Computed values

At the SOGGA level, CaPb2Te3 (space group No. 164) shows a harmonic mean of the directional hole effective masses of 0.175 mₑ. At the r2SCAN+rVV10 level, an ultrathin sheet of AgInP2Se6 (space group No. 163) (2L) shows a conduction band minimum below the vacuum level of 4.46 eV.